a 5-layer stack of BN in Ab Bc Ca Bc Ab stacking (sites lettered from the bottom, anions in capitals) was studied in r²SCAN+rVV10 (remark: not checked against measurements), where its atom-averaged electrostatic potential of layer 2 minus that of layer 1 (counting from the bottom) equals 143.3 mV, its electron transfer into layer 2 from the underlying layer 1 equals -3.27 ×10¹² cm⁻², its atom-averaged electrostatic potential of layer 3 minus that of layer 2 (counting from the bottom) equals 121.9 mV, its electron transfer into layer 3 from the underlying layer 2 equals -3.24 ×10¹² cm⁻², its atom-averaged electrostatic potential of layer 4 minus that of layer 3 (counting from the bottom) equals -121.9 mV and its electron transfer into layer 4 from the underlying layer 3 equals 3.24 ×10¹² cm⁻².
Within optB86b-vdW, a 4-monolayer-thick WS<sub>2</sub> film stacked AbA/BcB/CbC/AcA from bottom to top (stacking notation starts at the bottom, capitals mark anions) (remark: not checked against measurements) is found to have an atom-averaged electrostatic potential of layer 2 minus that of layer 1 (counting from the bottom) of -49.8 mV, an atom-averaged electrostatic potential of layer 3 minus that of layer 2 (counting from the bottom) of 0.0 mV and an atom-averaged electrostatic potential of layer 4 minus that of layer 3 (counting from the bottom) of 49.8 mV.
5-layer WSe<sub>2</sub> with AbA CaC AbA CaC AbA stacking (stacking notation starts at the bottom, capitals mark anions) was studied in rev-vdW-DF2 with spin-orbit coupling (remark: not checked against measurements), where its atom-averaged electrostatic potential of layer 2 minus that of layer 1 (counting from the bottom) equals 59.8 mV, its atom-averaged electrostatic potential of layer 3 minus that of layer 2 (counting from the bottom) equals -49.1 mV, its atom-averaged electrostatic potential of layer 4 minus that of layer 3 (counting from the bottom) equals 49.1 mV and its atom-averaged electrostatic potential of layer 5 minus that of layer 4 (counting from the bottom) equals -59.8 mV.
4-layer MoS<sub>2</sub> with AbA BcB CaC BcB stacking (stacking notation starts at the bottom, capitals mark anions) was studied in r²SCAN+rVV10 (remark: not checked against measurements), where its atom-averaged electrostatic potential of layer 2 minus that of layer 1 (counting from the bottom) equals -46.8 mV, its electron transfer into layer 2 from the underlying layer 1 equals 1.68 ×10¹² cm⁻², its atom-averaged electrostatic potential of layer 3 minus that of layer 2 (counting from the bottom) equals -54.8 mV, its electron transfer into layer 3 from the underlying layer 2 equals 1.78 ×10¹² cm⁻², its atom-averaged electrostatic potential of layer 4 minus that of layer 3 (counting from the bottom) equals 45.6 mV and its electron transfer into layer 4 from the underlying layer 3 equals -1.68 ×10¹² cm⁻².